DFT results

single zinc adatom on suspended monolayer SnS2 (1T polytype) without defects (transition state for permeation through the layer) was studied in r2SCAN+rVV10, where its E_def(sheet) equals 3.60 eV.

Within CCSD(T)//ωB97X-D3(BJ), electron-impact dissociative attachment of BF2(OH) gas forming BF(OH) and F⁻ (remark: not checked against measurements) is found to have a thermochemical reaction threshold ΔE(0 K) of 3.92 eV.

Within B2GP-PLYP-D3(BJ)//ωB97X-D3(BJ), the dissociative (e,2e) reaction of gas-phase BHF2 leading to neutral BHF and the F⁺ ion (remark: not checked against measurements) is found to have a thermochemical reaction threshold ΔE(0 K) of 24.72 eV.

Within CCSD(T)//PBE0-D3(BJ), the gas-phase reaction Zn(tBu)2 → ZnH(tBu) + Me2C=CH2 (remark: not checked against measurements) is found to have a single-step barrier height in enthalpy at 298 K of 188.2 kJ mol⁻¹.

O2 adsorbed on Ru(0001) precovered with 5.9 C2H5 per nm² (1.02 nm² cell) was studied in r2SCAN+rVV10//rev-vdW-DF2 (remark: the same calculation in rev-vdW-DF2 missed its lab check on clean surfaces; an adsorbed state may be short-lived), where its energy of adsorption (negative = exothermic) equals -1.80 eV.

the reaction Al(C2H5)2(Cp)* → Al(C2H5)2* + (Cp)* on Al-terminated RuAl(100) was studied in harmonic transition-state theory on RPBE//rev-vdW-DF2, where its log10 k_fwd (s⁻¹) at 200 °C equals 9.2, its log10 k_fwd (s⁻¹) at 300 °C equals 9.9, its log10 k_fwd (s⁻¹) at 400 °C equals 10.5, its log₁₀(k_−1/s⁻¹), reverse step, per site with θ = 1 for each reacting adsorbate, T = 300 °C equals 7.0 and its base-10 logarithm of the reactive sticking coefficient at 300 °C equals -8.1.

B1-phase AlN with Zn occupying 25% and V occupying 12.5% of cation sites (zero stress, one Al30Zn12V6N48 special quasirandom structure (SQS)) was studied in r2SCAN (remark: the same calculation in r2SCAN+rVV10 missed its lab check), where its total energy relative to the wurtzite structure equals 378.4 meV per formula unit.

Within r2SCAN-D4//ωB97X-D3(BJ), the formation of the WBr4⁺/Cl⁻ ion pair in electron collisions with free WClBr4 molecules (remark: not checked against measurements) is found to have a thermochemical reaction threshold ΔE(0 K) of 6.91 eV.

Within HSE06 on r2SCAN+rVV10 geometries, a freestanding (101)-oriented tetragonal ZrO2 (P42/nmc) thin film with a thickness of 2 cation layers (pristine surface, indexed using lattice parameters 3.6, 3.6 and 5.2 Å) (remark: not checked against measurements; the k-mesh can miss a band edge) is found to have an electron affinity (EA) based on the bulk conduction band edge, averaged over the top and bottom surfaces of 2.61 eV.

Within transition-state theory on r2SCAN+rVV10, Mo(CO)6 adsorbed on a full inhibitor layer of butyl(dimethylamino)dimethylsilane (bound by SiMe2(nBu)(NMe2) + H* → SiC6H15* + C2H7N; 2.1 per nm²), less one molecule per cell, on amorphous SiO2 surface with an OH density of 4.1 nm⁻² (A = 1.45 nm² per cell) (remark: not checked against measurements; one patch of a glass that a learned potential made; the slab has a lower form; with estimated vibrations) is found to have an Arrhenius desorption activation energy of the intact molecule at 250 °C of 0.48 eV, a log10 of the attempt frequency for molecular desorption in s⁻¹ at 250 °C of 16.4, a decadic logarithm of the molecular desorption rate constant in s⁻¹ at 150 °C of 10.7, a decadic logarithm of the molecular desorption rate constant in s⁻¹ at 250 °C of 11.8 and a decadic logarithm of the molecular desorption rate constant in s⁻¹ at 350 °C of 12.6.

A Zn atom occupying a Ga lattice site (Zn(Ga)) in monoclinic Ga2O3 (charge 0, spin 1/2, on the Ga site with 4 O at a mean 1.84 Å, about Cs symmetry, nucleus: Ga with 6 O at 1.92 to 2.08 Å, 2.05 Å from the atom with the most spin, mean of 2 alike) was studied in PBEsol on HSE06 geometries (remark: the isotropic part lacks core polarization), where its ⁶⁹Ga isotropic hyperfine coupling equals -49.7 MHz and its ⁶⁹Ga anisotropic hyperfine parameter b (A∥ = a + 2b) equals -0.60 MHz.

Within r2SCAN, the B interstitial at the (011) twin boundary of MnP-type NiSi (solute coverage of 1.51 nm⁻²) is found to have a shortest B–Ni interatomic distance of 1.92 Å, a shortest B–Si interatomic distance of 1.99 Å, a B solute Bader net charge of -1.06 e and a change in grain boundary normal expansion with respect to the clean boundary of 0.17 Å.

A Pd atom occupying a Hf lattice site (Pd(Hf)) in monoclinic HfO2 (P21/c, no. 14) (μ_tot(q = -2) = 0 μB, μ_tot(q = -3) = 1 μB) was studied in DD-r2SCAN, where its (2-/3-) triple acceptor level above the valence band equals 4.73 eV and its (2-/3-) triple acceptor level below the conduction band equals 1.85 eV.

Within ωB97M-V//ωB97X-D3(BJ), the gas-phase dissociative electron attachment e⁻ + GeF4(NCMe) → GeF4⁻ + MeCN (NCMe: acetonitrile) (remark: not checked against measurements) is found to have a thermochemical reaction threshold ΔE(0 K) of -1.17 eV.

the reaction CuH* → Cu* + H* on Cu(111) was studied in RPBE//rev-vdW-DF2, where its reaction barrier measured from the adsorbed reactant equals 0.01 eV.

Within r2SCAN+rVV10, the band of the Si-H stretch of SiH bonded to three Si (3 modes per cell) at the reacting site after the step N-H* + HfCl4 → N-HfCl3* + HCl on Si(100)-(2×1) with coadsorbed NH2 and H (one pair per dimer, all NH2 along one edge of the dimer row) (in-plane cell area of 1.2 nm²) (remark: the product may have lower forms) is found to have a mean harmonic wavenumber weighted by IR intensity of 2174 cm-1, a ν_anh (Morse estimate) of 2095 cm-1 and a harmonic wavenumber with deuterium substituted for hydrogen of 1563 cm-1.

Within ωB97X-D3(BJ), gaseous MeN=CH2⁺ (doublet, cation of: N-methylmethanimine) is found to have a ZPVE of 1.790 eV, an ω_min (harmonic) of 132 cm-1 and a highest harmonic frequency of 3182 cm-1.

polar orthorhombic (Pca21) HfO2 with Y on 12.5% of the cation sites and Nb on 12.5% of the cation sites (stress-free, one quasi-random Hf24Y4Nb4O64 cell, single domain, axis 1 the long one and 3 along the polarization as counted from fluorite) was studied in LDA (remark: not checked against measurements), where its e33 equals -1.65 C m⁻², its e31 equals -1.48 C m⁻², its e32 equals -1.47 C m⁻², its e15 equals -0.20 C m⁻² and its e24 equals 0.82 C m⁻².

Within PBEsol, B3-type Ga0.75Sc0.25N with Gd at 4.17% cation-site occupancy (zero stress, one Ga34Sc12Gd2N48 special quasirandom structure (SQS)) (remark: not checked against measurements) is found to have an a lattice parameter of 4.618 Å.

The reaction Si-C + H2O → Si-OH + H-C of one molecule with one Si-C bond in hydrogenated amorphous silicon carbonitride (SiCN:H) with 21% H (modelled as Si46N32C26H28) (at one 1.92 Å bond picked as typical, with the attacked Si bonded to 1 H, 1 N and 2 C, and the leaving C to 4 Si at angles of 97°, 111° and 119° to the bond) was studied in r2SCAN on r2SCAN+rVV10 geometries (remark: not checked against measurements; the glass is a bond-switching model; this glass's gap and easiest reactions may be those of defects), where its ΔE(free molecule + empty glass → pre-reaction complex) equals -0.31 eV.

Within rev-vdW-DF2, a single Ru adatom on monolayer h-BN (remark: the same calculation in r2SCAN+rVV10 missed its lab check on barriers) is found to have a lowest hopping diffusion barrier of 0.347 eV.

Within transition-state theory on ωB97M-V//r2SCAN+rVV10 with a CCSD(T) cluster correction, the reaction SnH4(g) → SnH3* + H* (dissociative adsorption) at the two atoms of one dimer (bare Ge and bare Ge) on otherwise H-covered Si(001) with a (2×1) reconstruction (A = 2.36 nm² per surface cell) (remark: r2SCAN+rVV10 missed its lab check on barriers) is found to have a log10 k_ads→TS (k in s⁻¹) at 800 °C of 11.3 and a log10 k_ads→TS (k in s⁻¹) at 1000 °C of 11.5.

A H interstitial defect neighboring a H interstitial defect (H(i)–H(i)) in rutile (TiO2) (charge 0, spin 1, about C1 symmetry, nucleus: O with 3 Ti at 1.87 to 2.02 Å, 2.02 Å from the atom with the most spin, mean of 2 alike) was studied in DD-PBE0 on HSE06 geometries (remark: the sign means little, as η is near 1), where its ¹⁷O quadrupolar coupling constant CQ equals 1.17 MHz.

Within HSE06, polar orthorhombic (Pca21) Hf0.5Zr0.5O2 with Al on 6.25% of the cation sites and Ta on 6.25% of the cation sites (stress-free, one quasi-random Hf14Zr14Al2Ta2O64 cell, single domain, axis 1 the long one and 3 along the polarization as counted from fluorite) (remark: not checked against measurements) is found to have a stiffness matrix element C11 of 284 GPa, a stiffness matrix element C22 of 397 GPa, a stiffness matrix element C33 of 396 GPa, a stiffness matrix element C23 of 128 GPa, a stiffness matrix element C13 of 73 GPa and a stiffness matrix element C12 of 108 GPa.